First-principles data

Crystal	Case	Method	Remark	Result
free-standing α-Al2O3(0001) slab (corundum, R-3c) with 7 cation layers	p(2×2), bare surfaces, 1 Ga_Al per 78 Å² cell in the first subsurface cation layer, hkl on a = 4.8, b = 4.8, c = 13.0 Å	one-shot HSE06 on r2SCAN+rVV10 orbitals and geometries	not checked against measurements	solution energy (taking up β-Ga2O3 and giving off corundum) 0.234 eV per Ga
freestanding ZnO thin film with (0001) orientation and 7 cation layers derived from the wurtzite structure (P63mc)	2×2 cell, with 2 × (OH⁻ added on the positive face and H⁺ added on the negative face), doped with 1 Ga for Zn and 1 N for O per 36 Å² cell, dopants in the outermost cation layer at the polarization's positive face	r2SCAN on r2SCAN+rVV10 geometries	not checked against measurements	solution energy (taking up β-Ga2O3 and NH3 and giving off wurtzite ZnO and H2O) 1.134 eV per Ga
freestanding AlN thin film with (10-10) orientation and 6 cation layers derived from the wurtzite structure (P63mc)	3x2 cell, bare film, Ga-doped at 1 Al sites, cell area 92 Å², dopants in the 2nd cation layer	r2SCAN on r2SCAN+rVV10 geometries	not checked against measurements	solution energy (taking up wurtzite GaN and giving off wurtzite AlN) 0.007 eV per Ga; doping-induced change in the vacuum level difference (dopant-side surface minus opposite surface) 0.00 eV
freestanding anatase (I41/amd) TiO2 (101) slab with 6 cation layers	unpassivated slab, 2×1 in-plane supercell, 2 Ga in place of Ti and 1 missing O per 39 Å², dopants in the second cation plane	PBEsol on r2SCAN+rVV10 geometries	not checked against measurements	solution energy (taking up β-Ga2O3 and giving off rutile TiO2) 0.888 eV per Ga; doping-induced change in the vacuum level difference (dopant-side surface minus opposite surface) -0.08 eV